Crystal; Space group; Method; Real part of the dielectric function at 633 nm; Dielectric loss factor ε″ at 633 nm wavelength
Ga2MgSr4; R-3m, #166; DFT-r2SCAN; 0.24; 14
Au2InSb; R-3m; DFT-r2SCAN; -23; 18
GaLaRu; Pnma, #62; DFT-r2SCAN; -3.7; 25
CdPd2Sm2; P4/mbm, #127; DFT-r2SCAN; -2.9; 13
Co2RuZr6; Immm, #71; DFT-r2SCAN; 3.0; 30
AlPt5Sc; P4/mmm, #123; DFT-r2SCAN; 4.3; 26
AlLa2Zn; P4/mmm, #123; DFT-r2SCAN; -2.5; 23
NaCl-type neodymium phosphide; -; DFT-r2SCAN; 6.9; 9.0